DFT results

| Formula | System | Functional | Remark | Result |
|---|---|---|---|---|
| the sublimation Zn2(C9H20N3)2(hmds)2(s) → Zn2(C9H20N3)2(hmds)2(g) (C9H20N3 has SMILES CCN(CC)C(=[N-])N(CC)CC) | molecular crystal, space group P-1, 2 formula units per primitive cell | PBE0-D4//rev-vdW-DF2 | the same calculation in rev-vdW-DF2 missed its lab check on differences between like compounds | static sublimation energy (no vibrations) 148.3 kJ/mol; sublimation enthalpy at 298 K (estimated as the static energy minus 2RT) 143.3 kJ/mol; D4 dispersion part of the static sublimation energy 180.5 kJ/mol |
| solid C3H9BF3P (SMILES C[P+](C)(C)[B-](F)(F)F) | molecular crystal, space group P21/m, 2 formula units per primitive cell | r2SCAN+rVV10//rev-vdW-DF2 | the same calculation in rev-vdW-DF2 missed its lab check on differences between like compounds | static sublimation energy (no vibrations) 107.4 kJ/mol; sublimation enthalpy at 298 K 100.7 kJ/mol |
| the sublimation Zr2(C7H17N2O)2(OiPr)6(s) → Zr2(C7H17N2O)2(OiPr)6(g) (C7H17N2O has SMILES CN(C)CC([O-])CN(C)C) | molecular crystal, space group C2/c, 4 formula units per primitive cell, an ordered model of a disordered crystal | rev-vdW-DF2 | this method missed its lab check on differences between like compounds; this functional's sublimation energies depend on the pseudopotentials | static sublimation energy (no vibrations) 188.6 kJ/mol; sublimation enthalpy at 298 K (estimated as the static energy minus 2RT) 183.7 kJ/mol; energy to separate the crystal into unrelaxed molecules 195.4 kJ/mol; energy change of a free molecule on relaxing from its shape in the crystal -6.8 kJ/mol |
| solid Ni(thd)2(tmeda) | molecular crystal, space group P21/c, 4 formula units per primitive cell | r2SCAN-D4//rev-vdW-DF2 | the same calculation in rev-vdW-DF2 missed its lab check on differences between like compounds | static sublimation energy (no vibrations) 122.1 kJ/mol; sublimation enthalpy at 298 K (estimated as the static energy minus 2RT) 117.2 kJ/mol; D4 dispersion part of the static sublimation energy 93.1 kJ/mol |